Compound; Symmetry; Case; Method; Result
Ag2Hg2SiTeS4; P21; -; DFT-r2SCAN; "shallow-donor binding energy in the hydrogenic effective-mass approximation 9.8 meV; donor Bohr radius 48.2 Å; effective static dielectric constant seen by a point charge 15.2"
beta-Mg3As2; -; -; HSE06 with spin-orbit coupling; "Eg,dir − Eg (HSE06+SOC) 0.24 eV; Eg(HSE06) − Eg(HSE06+SOC) 0.03 eV"
TiRh2Cu; P42/mmc; -; DFT-r2SCAN; "shear modulus μ 97 GPa; modulus of elasticity 253 GPa"
Na3GaO2(O2); P-1; (001) surface; DFT-r2SCAN; surface energy γ 0.5 J m-2